DFT results

r²SCAN gives Mn5Al (Cmmm) an avg. Bader charge (Mn) of -0.12 e and an avg. Bader charge (Al) of 0.60 e.